{"compound": "IrO₂F₃", "space_group": "C2/m, monoclinic", "method": "r2SCAN+D4", "calculated density [g cm⁻³]": 5.61, "energy relative to competing phases [meV per atom]": 173}
{"compound": "Cs₂CdCl₄ (cesium tetrachlorocadmate)", "space_group": "C2/m, monoclinic", "method": "PBE", "calculated density [g cm⁻³]": 3.07, "energy relative to competing phases [meV per atom]": -9, "cohesive energy of the solid [eV per atom]": 2.81}
{"compound": "TaI₃Cl₂", "space_group": "P1̄, triclinic", "method": "r2SCAN+rVV10", "calculated density [g cm⁻³]": 5.00, "energy relative to competing phases [meV per atom]": 19, "cohesive energy of the solid [eV per atom]": 3.51}
{"compound": "KCrCl₃", "space_group": "Pnma, orthorhombic", "method": "PBE", "calculated density [g cm⁻³]": 2.69, "energy relative to competing phases [meV per atom]": 54, "cohesive energy of the solid [eV per atom]": 3.26, "total DOS at the Fermi energy [per eV per atom]": 0.20}
{"compound": "La₂Ni₂O₅", "space_group": "Cmmm, orthorhombic", "method": "r2SCAN+U", "calculated density [g cm⁻³]": 7.03, "energy relative to competing phases [meV per atom]": 114}
{"compound": "C16 Zr₂Rh", "method": "r2SCAN", "calculated density [g cm⁻³]": 7.95, "energy relative to competing phases [meV per atom]": 7, "cohesive energy of the solid [eV per atom]": 6.19, "total DOS at the Fermi energy [per eV per atom]": 1.35}
{"compound": "KNiAsO₄", "space_group": "R3̄, rhombohedral", "method": "r2SCAN+U", "calculated density [g cm⁻³]": 3.81, "energy relative to competing phases [meV per atom]": -35}
{"compound": "NaAgS", "space_group": "Fddd, orthorhombic", "method": "r2SCAN+rVV10", "calculated density [g cm⁻³]": 3.98, "energy relative to competing phases [meV per atom]": 11, "cohesive energy of the solid [eV per atom]": 3.18}
{"compound": "Cs2PtTe2", "space_group": "Immm", "method": "r2SCAN+rVV10", "calculated density [g cm⁻³]": 6.33, "energy relative to competing phases [meV per atom]": -48, "cohesive energy of the solid [eV per atom]": 3.50}
{"compound": "BaPb(OH)6", "space_group": "P3", "method": "r2SCAN", "calculated density [g cm⁻³]": 4.60, "energy relative to competing phases [meV per atom]": 41, "cohesive energy of the solid [eV per atom]": 3.91}
{"compound": "Sr2SbI3", "space_group": "C2/m", "method": "rev-vdW-DF2", "calculated density [g cm⁻³]": 4.11, "energy relative to competing phases [meV per atom]": 150}
{"compound": "Sr₂VMoO₆", "space_group": "I4/m, tetragonal", "method": "r2SCAN+U", "calculated density [g cm⁻³]": 5.69, "energy relative to competing phases [meV per atom]": 6}
{"compound": "Cs₂PdPb₄", "space_group": "I4/mcm, tetragonal", "method": "r2SCAN+rVV10", "calculated density [g cm⁻³]": 6.76, "energy relative to competing phases [meV per atom]": -9, "cohesive energy of the solid [eV per atom]": 2.98, "total DOS at the Fermi energy [per eV per atom]": 0.29}
{"compound": "CsLuI₂Cl₂", "space_group": "C2/c, monoclinic", "method": "r2SCAN+rVV10", "calculated density [g cm⁻³]": 4.25, "cohesive energy of the solid [eV per atom]": 3.89}
{"compound": "BeBO₂F", "space_group": "Cc, monoclinic", "method": "PBE", "calculated density [g cm⁻³]": 2.64, "cohesive energy of the solid [eV per atom]": 6.18}
{"compound": "KAg₂BS₃", "space_group": "P2/c, monoclinic", "method": "r2SCAN", "calculated density [g cm⁻³]": 4.01, "energy relative to competing phases [meV per atom]": 38, "cohesive energy of the solid [eV per atom]": 3.69}
{"compound": "Sm₄Fe₃TiO₁₂", "space_group": "P1̄, triclinic", "method": "r2SCAN+U", "calculated density [g cm⁻³]": 7.09, "energy relative to competing phases [meV per atom]": 1}
{"compound": "LuNi3B2", "space_group": "P6/mmm", "method": "r2SCAN", "calculated density [g cm⁻³]": 9.63, "energy relative to competing phases [meV per atom]": 42, "cohesive energy of the solid [eV per atom]": 5.61, "total DOS at the Fermi energy [per eV per atom]": 0.62}
{"compound": "SmAg4In", "space_group": "F-43m", "method": "r2SCAN", "calculated density [g cm⁻³]": 9.48, "energy relative to competing phases [meV per atom]": 10, "total DOS at the Fermi energy [per eV per atom]": 0.03}
{"compound": "4H-BaCrO3", "space_group": "P63/mmc", "method": "r2SCAN+U", "calculated density [g cm⁻³]": 6.14, "total DOS at the Fermi energy [per eV per atom]": 0.60}
{"compound": "TiRuSi", "space_group": "Ima2", "method": "r2SCAN", "calculated density [g cm⁻³]": 6.95, "energy relative to competing phases [meV per atom]": -14, "cohesive energy of the solid [eV per atom]": 6.14, "total DOS at the Fermi energy [per eV per atom]": 0.31}
{"compound": "Cs₂KBiBr₆", "space_group": "I4/m, tetragonal", "method": "r2SCAN+rVV10", "calculated density [g cm⁻³]": 4.15, "energy relative to competing phases [meV per atom]": 21, "cohesive energy of the solid [eV per atom]": 2.98}
{"compound": "CsCl-type ScPt", "method": "r2SCAN", "calculated density [g cm⁻³]": 11.25, "energy relative to competing phases [meV per atom]": 15, "cohesive energy of the solid [eV per atom]": 6.16, "total DOS at the Fermi energy [per eV per atom]": 0.54}
{"compound": "CsZnH3", "space_group": "P63/mmc", "method": "r2SCAN", "calculated density [g cm⁻³]": 3.45, "energy relative to competing phases [meV per atom]": 84, "cohesive energy of the solid [eV per atom]": 1.99}